DFT results

Ru(0001) (clean surface), surface Ru atom (bonded to 9 Ru, and to Cl of the adsorbate; level with the adsorbate-free surface's top heavy atom; one of 3 alike) beside reacted ClF3 (split into Cl (on Ru) and 3 × F (on Ru)), adsorbed at a surface density of 0.99 × 10¹⁴ per cm²
functional: PBEsol ΔSCF on r2SCAN+rVV10 geometries
remark: its lab check passed, but had no case like this; other products may be lower
Ru 3d5/2 binding energy (referenced to the Fermi level, calibrated to one measured line): 279.78 eV
binding energy offset of the ruthenium 3d5/2 photoemission peak from the substrate's own peak: -0.22 eV

C54 TiSi2 (Fddd), interstitial boron diffusion, path: the lowest for long-range travel along one line
functional: DFT (r2SCAN)
remark: not checked against measurements
lowest principal component of the activation elastic dipole tensor, transition state minus the orientation average of the ground state (positive if the crystal expands): -0.8 eV
middle eigenvalue of ΔP = P_saddle − ⟨P_ground state⟩, with ⟨ ⟩ the average over orientations (positive for lattice expansion): 4.7 eV
max. principal value of the migration dipole tensor, transition state minus orientational average of the ground state (> 0 for expansion): 8.5 eV

gaseous Ta(OH)2⁺, triplet, cation of: dihydroxotantalum
functional: ωB97X-D3(BJ)
remark: a ground state's spin is unsure
Hirshfeld charge of the tantalum atom: 1.04 e
Hirshfeld charge on each OH ligand: -0.02 e
net Hirshfeld spin population at the Ta site: 1.94
Hirshfeld spin population per hydroxo ligand: 0.03

beta-Si3N4 (P63/m), As migration by the vacancy mechanism, path: the lowest for long-range travel along one line, on N's site, paired with a vacancy of N, charge +1
functional: DFT (r2SCAN)
remark: not checked against measurements
E_m(ΔV/V_0 = -1.5%, hydrostatic strain): 4.935 eV
E_m(ΔV/V_0 = +1.5%, hydrostatic strain): 4.825 eV
diffusion barrier at +2% equibiaxial strain in the (001) plane: 4.759 eV
diffusion barrier for the most favourable orientation under uniaxial [100] loading, strain -1%: 4.937 eV
diffusion barrier for the most favourable orientation under uniaxial [100] loading, strain +1%: 4.966 eV

SiH2Br⁻ + H dissociation channel of electron attachment to an isolated SiH3Br molecule
functional: CCSD(T)//ωB97X-D3(BJ)
remark: not checked against measurements
minimum energy thermochemically required for the reaction at 0 K: 1.86 eV

IrHCl⁻ + H dissociation channel of electron attachment to an isolated IrH2Cl molecule
functional: ωB97M-V//ωB97X-D3(BJ)
remark: not checked against measurements; includes a large, rough spin-orbit shift
minimum energy thermochemically required for the reaction at 0 K: 0.31 eV

(0001)-oriented wurtzite Zn0.67Mg0.33O between short-circuited nitrogen-terminated NbN(111) electrodes, thickness: 8 cation planes, alloy ordering: zigzag chains of the minority cation, electrodes: B1 NbN strained to the film, model: abrupt, single-domain, interface: the one P points to
functional: r2SCAN+rVV10
remark: not checked against measurements; an electrode reconstructed
areal density of contacts between zinc in the film and niobium in the electrode: 7.3 per nm²
shortest distance from a film zinc atom to an electrode niobium atom: 3.38 Å
average Zn(film)–Nb(electrode) bond length: 3.38 Å
areal density of contacts between magnesium in the film and niobium in the electrode: 7.3 per nm²
shortest distance from a film magnesium atom to an electrode niobium atom: 3.45 Å
average Mg(film)–Nb(electrode) bond length: 3.53 Å

cubic C (Fd-3m), germanium-vacancy complex, μ_tot(q = +1) = 1 μB, μ_tot(q = 0) = 2 μB
functional: hybrid DFT (HSE06)
(+1/0) CTL above the VBM: 0.38 eV
donor ionization energy (+1/0): 4.92 eV

gas-phase dissociative electron attachment e⁻ + NiCl2(OMe2) → NiCl2⁻ + Me2O
functional: ωB97M-V//ωB97X-D3(BJ)
remark: not checked against measurements
minimum energy thermochemically required for the reaction at 0 K: -2.05 eV

bare TiN(100), reaction RuCp2 → C10H9Ru* + H* (by C-H scission, with the H going to the surface's N; RuCp2 = bis(cyclopentadienyl)ruthenium) at a full inhibitor layer of 3-hexyne (bound by hexyne → C6H9* + ½ H2; 2.8 per nm²), less one molecule per cell,, 1.78 nm² cell
functional: r2SCAN+rVV10
remark: not checked against measurements
transition-state energy referenced to the reactants at infinite separation: 0.47 eV
E_TS − E_IS, with the adsorbed state as initial state (IS): 1.40 eV
transition-state destabilization by the inhibitor (positive if raised), inhibited minus uninhibited surface at their respective best sites: 0.23 eV
reaction energy to the adsorbed products, relative to the separated reactants: 0.31 eV

hexagonal tantalum silicide (TaSi2) (P6222), Zn dissolved, chemical potentials bounded by the elemental phases or spontaneous vacancy formation, competing compounds not considered
functional: RPBE on r2SCAN geometries
remark: the same calculation in r2SCAN missed its lab check
equilibrium activation energy Q for diffusion via Si vacancies in the Ta-rich limit, measured from its lowest-energy site: 1.94 eV
Si-rich equilibrium activation enthalpy of diffusion via V_Si, with its most stable site as the zero of energy: 2.61 eV

decomposition of surface-bound CH2CHCCH2 to surface-bound CH2CHCCH and hydrogen adatom on Mo(110)
functional: harmonic transition-state theory on r2SCAN+rVV10//rev-vdW-DF2
remark: the same calculation in rev-vdW-DF2 missed its lab check on barriers
log10 of the forward rate constant in s⁻¹ at 200 °C: 11.3
log10 of the forward rate constant in s⁻¹ at 300 °C: 11.6
log10 of the forward rate constant in s⁻¹ at 400 °C: 11.9
lg(k_rev/s⁻¹) at 300 °C, site-normalised, unit coverages: 3.6